Compound  Functional  Remark  Thermodynamic threshold energy at 0 K [eV]
the gas-phase dissociative ionization e⁻ + PEt → P⁺ + C2H5 + 2 e⁻  ωB97M-V//ωB97X-D3(BJ)  not checked against measurements  12.89